Computed values

According to vdW-DF2, ScZr2 (I4/mmm) has a single-crystal elastic constant C33 of 96.89 GPa, a single-crystal elastic constant C44 of 36.46 GPa, a VRH Poisson's ratio of 0.343, a longitudinal sound speed in the polycrystalline material of 4.578 km/s, a v$_{t}$ (polycrystal) of 2.238 km/s and a Debye temperature from elastic constants of 257.9 K.
According to GGA-PBEsol, Ta$_{2}$ZrVN$_{4}$ (P4mm, #99) (remark: not the ground state; doubtful) has a single-crystal elastic constant C33 of 484.3 GPa, a single-crystal elastic constant C44 of 77.17 GPa, a VRH Poisson's ratio of 0.322, a longitudinal sound speed in the polycrystalline material of 6.595 km/s, a v$_{t}$ (polycrystal) of 3.380 km/s and a Debye temperature from elastic constants of 516.4 K.
At the HSE06 hybrid DFT level, YRhCuSi$_{2}$ (I$\bar{4}$m2, #119) shows a single-crystal elastic constant C33 of 233.4 GPa, a single-crystal elastic constant C44 of 82.21 GPa, a VRH Poisson's ratio of 0.299, a longitudinal sound speed in the polycrystalline material of 5.945 km/s, a v$_{t}$ (polycrystal) of 3.184 km/s and a Debye temperature from elastic constants of 420.1 K.
According to GGA-PBEsol, Ta2W2Nb (I4mm) has a single-crystal elastic constant C33 of 355.4 GPa, a single-crystal elastic constant C44 of 54.50 GPa, a VRH Poisson's ratio of 0.374, a longitudinal sound speed in the polycrystalline material of 4.496 km/s, a v$_{t}$ (polycrystal) of 2.017 km/s and a Debye temperature from elastic constants of 264.9 K.
At the GGA-PBEsol level, HfNbP (P$\bar{6}$2m, #189) shows a single-crystal elastic constant C33 of 306.2 GPa, a single-crystal elastic constant C44 of 121.8 GPa, a VRH Poisson's ratio of 0.290, a longitudinal sound speed in the polycrystalline material of 5.563 km/s, a v$_{t}$ (polycrystal) of 3.028 km/s and a Debye temperature from elastic constants of 396.4 K.
At the GGA-PBEsol level, SrMgC2O6 (R-3) shows a single-crystal elastic constant C33 of 92.43 GPa, a single-crystal elastic constant C44 of 30.98 GPa, a VRH Poisson's ratio of 0.315, a longitudinal sound speed in the polycrystalline material of 6.326 km/s, a v$_{t}$ (polycrystal) of 3.286 km/s and a Debye temperature from elastic constants of 486.1 K.
At the GGA-PBEsol level, NaGeAs (P3m1) shows a single-crystal elastic constant C33 of 50.73 GPa, a single-crystal elastic constant C44 of 14.19 GPa, a VRH Poisson's ratio of 0.245, a longitudinal sound speed in the polycrystalline material of 4.062 km/s, a v$_{t}$ (polycrystal) of 2.360 km/s and a Debye temperature from elastic constants of 272.6 K.
According to HSE06 hybrid DFT, Ag$_{2}$ScGe (P4/mmm, #123) has a single-crystal elastic constant C33 of 95.91 GPa, a single-crystal elastic constant C44 of 31.41 GPa, a VRH Poisson's ratio of 0.333, a longitudinal sound speed in the polycrystalline material of 4.139 km/s, a v$_{t}$ (polycrystal) of 2.071 km/s and a Debye temperature from elastic constants of 261.3 K.
At the HSEsol+SOC level, NaScCuAgCl$_{6}$ (R3, #146) shows a single-crystal elastic constant C33 of 41.52 GPa, a single-crystal elastic constant C44 of 10.26 GPa, a highest Gamma-point phonon wavenumber of the calculated cell of 312.2 cm⁻¹, a VRH Poisson's ratio of 0.345, a longitudinal sound speed in the polycrystalline material of 3.746 km/s and a v$_{t}$ (polycrystal) of 1.822 km/s.
At the GGA-PBEsol level, Mg$_{6}$Pd$_{2}$Zn (P$\bar{3}$m1, #164) shows a single-crystal elastic constant C33 of 124.9 GPa, a single-crystal elastic constant C44 of 23.25 GPa, a VRH Poisson's ratio of 0.305, a longitudinal sound speed in the polycrystalline material of 4.823 km/s, a v$_{t}$ (polycrystal) of 2.552 km/s and a Debye temperature from elastic constants of 326.6 K.
According to GGA-PBEsol, LaY$_{4}$Au (P4/mmm, #123) has a single-crystal elastic constant C33 of 50.30 GPa, a single-crystal elastic constant C44 of 33.30 GPa, a directionally averaged bare plasma frequency of 3.385 eV, a basal-plane Drude plasma energy ħω_p of 3.553 eV, a ħω_p,c of 3.022 eV and a directionally averaged resistivity–mean free path product of 14.00 10⁻¹⁶ Ω m².
According to GGA-PBEsol, RuGa$_{2}$Al$_{6}$ (P$\bar{6}$2m, #189) has a single-crystal elastic constant C33 of 130.1 GPa, a single-crystal elastic constant C44 of 44.02 GPa, a VRH Poisson's ratio of 0.284, a longitudinal sound speed in the polycrystalline material of 5.901 km/s, a v$_{t}$ (polycrystal) of 3.240 km/s and a Debye temperature from elastic constants of 428.3 K.